Calculated properties

At the HSE06 level, the (100) surface of Ta4N5 in I4/m (3.4 Å film) shows a work function Φ of 2.97 eV.
According to PBEsol, the (11-20) surface of Ti2GaC in R-3m (4.6 Å film) has a surface formation energy of 2.63 J/m².
According to r²SCAN, CoNi3Si8 in Cmmm has an a-axis lattice constant of 7.558 Å, a lattice parameter b of 10.70 Å and a unit-cell parameter c of 3.781 Å.
At the r²SCAN level, a neutral Cu self-interstitial in tetragonal CuMnTe2 in #115 (32-atom cell) shows a largest displacement magnitude among host-lattice atoms of 0.139 Å.